| formula | symmetry | case | method | remark | result | lab value |
|---|---|---|---|---|---|---|
| monoclinic HgMnSSe | Cm | +4.5% biaxial strain in the (001) plane, other dimensions held | LDA | - | magnetic moment 0.00 μB per atom | - |
| AgCu2Br3 | Cmcm | - | AM05 | doubtful: it relaxed to a cell whose proportions differ from the given one's by over 8% | ΔH_f -0.21 eV/atom | - |
| tetragonal Mn6ZnGeC2 | P4/mmm | +1.5% uniaxial strain along [001], other dimensions held | PBE | - | average DOS within approximately ±0.2 eV of the Fermi level 0.740 states/eV per atom; near-E_F spin polarization -40.27 %; largest atomic spin magnetic moment 1.684 Bohr magnetons | - |
| chalcopyrite BeSnAs2 | I-42d | +1% uniaxial strain along [110] | PBEsol | - | lattice constant a 5.607 Å; lattice parameter c 11.21 Å; density 5.234 g cm⁻³; average nearest-neighbour interatomic distance 2.347 Å; shortest As nearest-neighbour distance 2.257 Å; maximum first-shell bond length around arsenic 2.265 Å | - |
| zinc-blende GaSb | - | at 4 GPa | PET-OMat-S+D3(BJ) (machine-learned potential) | - | compression modulus 67 GPa | GaSb (F-43m) at ambient pressure: bulk modulus 55 GPa (crystalline) |
| Mn3AlC | Pm-3m | at 2.5 GPa | PBE | - | average volume per atom 10.9 Å³ per atom | - |
| fluorite-type CoSi2 | Fm-3m | at 6 GPa | PW91 | without LO-TO splitting | ω_max(Γ) 348 cm-1 | - |
| cubic Na3CaLuSe4 | P-43m | - | SevenNet-l3i5 (machine-learned potential) | - | polycrystalline P-wave velocity 3.570 km/s; speed of sound (shear waves, polycrystal) 1.764 km/s; Debye temperature from elastic constants 188.4 K | - |
| GeS | - | two-dimensional (2D) nanosheet, on the lattice of GeSe | PBE | - | lowest ω_opt(Γ) (< 0 if imaginary) 79.47 cm-1 | - |
| trigonal Ba3HfTi2O9 | P-3m1 | - | r²SCAN | - | density 6.910 g cm⁻³; average nearest-neighbour interatomic distance 2.167 Å; lattice constant a 5.728 Å; lattice parameter c 7.021 Å; Ba-site bond length averaged over the 12 nearest neighbours 2.865 Å | - |
| monoclinic HfZrN2 | C2/m | +2.4% biaxial strain in the (010) plane, other dimensions held | PBEsol | - | average nearest-neighbour interatomic distance 2.272 Å; shortest Zr nearest-neighbour distance 2.297 Å; maximum first-shell bond length around zirconium 2.348 Å | - |
| cubic Mo6GaBi | Pm-3 | - | PET-OMAD-S (machine-learned potential) | - | lowest ω_opt(Γ) (< 0 if imaginary) 111.4 cm-1 | - |
| trigonal In4AlGaAs4Sb2 | P3m1 | -0.8% uniaxial strain along [1-100] | PET-OMAD-S (machine-learned potential) | - | average volume per atom 28.3 Å³ per atom | - |
| FeSi | Fm-3m | - | TPSS | not the ground state | magnetic moment 0.79 μB per atom | FeSi (phase not stated): saturation moment per atom 0.1 μB (5 K, disordered alloy, per Fe atom, magnetisation measurements) |
| monoclinic PbGeSi2O8 | C2/m | - | PBEsol | - | calculated minimum direct energy gap 1.286 eV | - |
| 10H-ZnS | P63mc | - | r²SCAN | - | calculated E_g 2.58 eV | ZnS (zincblende, F-43m): band gap 3.66 eV (300 K, direct) |